DFT results

MgMn2Cl6 (space group C2/m), two-dimensional (2D) nanosheet, thickness of 2 layers
functional: HISS
remark: not the ground state
E_vac − E_VBM: 8.50 eV

Cu2CrSe4 (space group P-42m), sheet, 1 layer
functional: HSE06
E_vac − E_VBM: 5.47 eV

ordered GaSe0.5S0.5 (space group Cm), two-dimensional (2D) nanosheet, thickness of 2 layers
functional: vdW-DF-cx
remark: doubtful
E_vac − E_VBM: 5.56 eV

ordered Cd0.2Zn0.8Se0.8Te0.2(11-20) surface (space group R3m), 6.1-Å-thick slab
functional: r²SCAN
E_vac − E_VBM: 5.81 eV